Crystal  Symmetry  System  Theory  Remark  Result
In in the Cu matrix (T = 700 K)  -  -  r2SCAN  -  free energy of segregation to grain boundaries -0.553 eV; segregation energy at the deepest site -0.925 eV; volume added per dissolved atom 9.81 Å³
rhombohedral bismuth selenide (0001)/tetragonal thallium indium ditelluride (100) heterointerface, fit 2  -  -  r²SCAN+rVV10 with HSE06 band edges  -  valence offset (film less substrate) -0.352 eV; conduction offset (film less substrate) -1.04 eV
PtTeS on PtS2  -  -  r²SCAN+rVV10  -  binding energy 15.3 meV/Å²; spacing 3.25 Å; interface dipole 0.125 eV
monoclinic neodymium diselenide (100)/cubic strontium titanate (100)  -  -  r²SCAN+rVV10  -  work of separation 0.786 J/m²; shortest distance across 2.25 Å; interface dipole 0.920 eV
cubic cadmium selenide (110)/rhombohedral copper gallium oxide (01$\bar{1}$2) heterointerface  -  -  r²SCAN+rVV10 with HSE06 band edges  -  valence offset (film less substrate) 0.0481 eV; conduction offset (film less substrate) -1.00 eV
film of osmium(0001) on C-terminated ditungsten carbide (110)  -  -  r²SCAN+rVV10  -  work of separation 4.11 J/m²; work of adhesion (at most twice the metal's surface energy) 4.11 J/m²; contact angle 82.7 degrees; spacing 1.66 Å
tetragonal pentavanadium trisilicide (100)/trigonal BaMg$_{2}$Sb$_{2}$(10$\bar{1}$1)  -  -  r²SCAN+rVV10  this method failed a lab check: work of separation  work of separation 1.83 J/m²
P-4m2 InGaAs2(112) [zincblende (110)] on Fd-3m MgAl2O4(100), fit 4  -  -  r²SCAN+rVV10 with HSE06 band edges  -  valence offset (film less substrate) 2.63 eV; conduction offset (film less substrate) -4.08 eV
Zr$_{2}$Ag$_{3}$  P4/nmm  -  r2SCAN  -  shear modulus 46 GPa; Young's modulus 123 GPa
P3121 Te(10-10) on I-42d ZnGeAs2(100)  -  -  r²SCAN+rVV10 with HSE06 band edges  -  valence offset (film less substrate) -0.0664 eV; conduction offset (film less substrate) -0.676 eV
hexagonal AuSn(0001)/antifluorite potassium telluride (111)  -  -  r²SCAN+rVV10  -  shortest distance across 2.68 Å; interface dipole 2.04 eV
tetragonal manganese aluminum (101)/monoclinic alumina(100) interface, fit 2  -  -  r²SCAN+rVV10 with HSE06 band edges  this method failed a lab check: a barrier's change between two metals on one substrate  electron barrier 2.54 eV; hole barrier 4.10 eV
NiGeTeO$_{6}$  P$\bar{3}$1c  -  r²SCAN+U  -  shear modulus 82 GPa; Young's modulus 211 GPa
α-Ge$_{3}$N$_{4}$(10$\bar{1}$0)/scheelite-type CaZnF$_{4}$(101)  -  -  r²SCAN+rVV10  -  work of separation 1.67 J/m²; shortest distance across 1.77 Å; interface dipole 0.126 eV
rock-salt neodymium monotelluride (100)/orthorhombic yttrium fluoride (010)  -  -  r²SCAN+rVV10  -  shortest distance across 2.53 Å; interface dipole 0.151 eV
cubic cadmium selenide (110)/trigonal titanium disulfide (0001)  -  -  r²SCAN+rVV10  -  work of separation 0.235 J/m²; shortest distance across 3.16 Å; interface dipole -0.199 eV
cubic strontium titanate (100)/cubic lanthanum nitride (100) heterointerface  -  -  r²SCAN+rVV10 with HSE06 band edges  -  valence offset (film less substrate) -1.35 eV; conduction offset (film less substrate) 1.35 eV
MoSeTe on HfS2  -  -  r²SCAN+rVV10 with HSE06 band edges  unreliable, as it has next to no gap  electron barrier from the lower sheet into the upper 1.33 eV
cadmium gallium oxide  Pnma  -  r2SCAN  -  net moment 0.00 μB/atom
hexagonal chromium aluminum carbide (0001)/orthorhombic SrCaSi(001)  -  -  r²SCAN+rVV10  -  shortest distance across 2.48 Å; interface dipole 2.36 eV
ludwigite-type Ni$_{2}$GaO$_{2}$(BO$_{3}$)  -  (001) facet  r²SCAN+U  -  surface energy 1.23 J/m2
chalcopyrite magnesium germanium phosphide (001)/cubic strontium titanate (110) heterointerface, fit 4  -  -  r²SCAN+rVV10 with HSE06 band edges  -  valence offset (film less substrate) 2.69 eV; conduction offset (film less substrate) 1.44 eV
gallium nitride–Hf$_{0.7}$Sc$_{0.3}$O$_{1.13}$N$_{0.48}$ interface  -  -  dielectric-dependent PBE0  a learned potential made the glass  calculated insulator gap 4.19 eV
cubic Pd$_{16}$S$_{7}$(110)/monoclinic arsenic triselenide (010)  -  -  r²SCAN+rVV10  this method failed a lab check: work of separation  work of separation 1.39 J/m²
anti-ThCr2Si2-type Gd$_{2}$BiO$_{2}$(101)/trigonal hafnium disulfide (0001) interface  -  -  r²SCAN+rVV10 with HSE06 band edges  this method failed a lab check: a barrier's change between two metals on one substrate; 4f levels left out  electron barrier 0.233 eV; hole barrier 1.61 eV
tetragonal tellurium dioxide (101)/hexagonal boron nitride (0001)  -  -  r²SCAN+rVV10  -  work of separation 0.299 J/m²; shortest distance across 3.14 Å; interface dipole 0.242 eV
hexagonal tungsten diselenide (0001)/cubic tin telluride (110), fit 2  -  -  r²SCAN+rVV10  -  work of separation 0.295 J/m²; shortest distance across 3.59 Å; interface dipole -0.0549 eV
rhombohedral antimony telluride (0001)/tetragonal tin dioxide (101) heterointerface  -  -  r²SCAN+rVV10 with HSE06 band edges  -  valence offset (film less substrate) 2.87 eV; conduction offset (film less substrate) 0.233 eV
fcc palladium(111)/monoclinic cobalt monogermanide (100)  -  -  r²SCAN+rVV10  -  work of separation 3.66 J/m²; shortest distance across 2.39 Å; contact potential 0.543 eV
hexagonal LaGa$_{2}$(0001)/fcc copper(111)  -  -  r²SCAN+rVV10  -  work of separation 2.85 J/m²; shortest distance across 2.54 Å; contact potential -0.704 eV
junction between InGaAs (In content 93.75%) and In$_{0.3125}$Al$_{0.5}$Ga$_{0.1875}$As$_{0.625}$Sb$_{0.375}$ on In$_{0.75}$Al$_{0.25}$As(001)  -  -  HSE06 with spin–orbit coupling  -  electron barrier from the first layer into the second 0.830 eV; hole barrier from the first layer into the second -0.0331 eV; calculated first layer's gap 0.333 eV; calculated second layer's gap 1.13 eV
fcc silver(111)/rhombohedral sodium bismuthate (0001)  -  -  r²SCAN+rVV10  -  shortest distance across 2.24 Å; interface dipole 0.715 eV